First-principles data

We ran r²SCAN+D4 on I5Ir3Se2 [P-1] and found that its net magnetization is 0.00 μB per atom.

When Au4Yb3 [R-3] is calculated with r²SCAN, the net magnetization is 0.00 μB per atom.